Calculated properties

Task: estimate the DFT-PBEsol result for a neutral Ru vacancy (V_Ru) (next to 6 La and 3 Mg) in RuLaMg [P31m, no. 157] (27-atom cell, μi = μi(pure element)).
Answer: defect formation energy -0.21 eV

Q: What does DFT-r2SCAN give for a neutral Nb vacancy (V_Nb) (site 3 of 3) in Nb5Ta2 [I4/mmm, no. 139] (35-atom simulation cell)?
A: The mean outward shift of the defect site's first shell of neighbours is -0.089 Å and the largest shift of a host atom is 0.095 Å.

Q: What does LC-ωPBE give for Ti at the In position (Ti_In) (next to 3 As and 1 P) in Ga3In4P3As4 [Cm, no. 8] (1 of 12 replaced) (remark: doubtful)?
A: The calculated widest gap near the Fermi level is 5.054 eV, the calculated gap between filled and empty levels is 5.054 eV and the largest spin moment on one atom is 0.881 μB.

Task: estimate the DFT-r2SCAN result for neutral Co on the W site (Co_W) in ordered W0.5Mo0.5RhCo2 [Amm2, no. 38] (32-atom simulation cell).
Answer: mean outward shift of the defect site's first shell of neighbours -0.018 Å and largest shift of a host atom 0.027 Å

Q: What does MACE-MPA-0 (machine-learned potential) give for Cd at the In position (Cd_In) in InPtRh2 [P4/mmm, no. 123] (1 of 8 replaced)?
A: The substitution energy is 1.00 eV.

Q: What does LDA+SOC give for the (110) surface of Fe2Co [I4/mmm] (4.0 Å film)?
A: The density of states within about 0.2 eV of the Fermi level is 1.068 states/eV per atom, the largest spin moment on one atom is 2.654 μB and the largest orbital moment on one atom, in size is 0.090 μB.

Q: What does r2SCAN+SOC give for the (10-10) face of PdScY [P-62m, no. 189] (t_film = 6.1 Å) (remark: doubtful: it includes the strain energy of another functional's geometry)?
A: The surface energy is 1.30 J/m².

Q: What does DFT-PBEsol give for a neutral Cu vacancy (V_Cu) in GaCuPt2 [I4/mmm, no. 139] (32-atom simulation cell)?
A: The density of states within about 0.4 eV of the Fermi level is 0.280 states/eV per atom.